Calculated properties

L10 AgAu (P4/mmm) was studied in DFT-r2SCAN, where its net spin moment equals 0.0 μ_B/atom.

Within a dielectric-dependent hybrid + spin-orbit coupling, SrZrO3/BaSnO3 on SrZrO3(001) is found to have a valence-band edge of the first layer above that of the second layer of 0.0235 eV, a theoretical band gap of the first layer of 5.93 eV and a theoretical band gap of the second layer of 3.14 eV.

hexagonal Re(101̄0) on orthorhombic BeAl₂O₄(100) was studied in r2SCAN+rVV10, where its shortest distance across the interface equals 2.17 Å and its interface dipole potential equals 1.08 eV.

Fm-3m Al(110) on I41/a CaMoO4(112) was studied in r2SCAN+rVV10, where its shortest distance across the interface equals 1.82 Å and its interface dipole potential equals 0.123 eV.

cubic ScPt₃(100) on monoclinic As₂Te₃(100) was studied in r2SCAN+rVV10 (remark: this method failed a lab check: work of separation), where its work of separation per unit area equals 2.08 J m⁻².

the cubic TmTl(100)/cubic ZnGa₂O₄(100) contact was studied in r2SCAN+rVV10 with HSE06 band edges (remark: this method failed a lab check: a barrier's change between two metals on one substrate; 4f levels left out), where its Schottky barrier height for electrons equals 0.509 eV and its Schottky barrier height for holes equals 3.91 eV.

Within r2SCAN+rVV10, cubic Nb(110) on rhombohedral LaAlO₃(101̄4) is found to have a shortest distance across the interface of 2.17 Å and an interface dipole potential of 1.42 eV.

Within r2SCAN+rVV10, I4mm Pb2ZrTiO6(110) [perovskite (100)] on P4/nmm AgLaOS(001) is found to have a shortest distance across the interface of 2.39 Å and an interface dipole potential of 0.335 eV.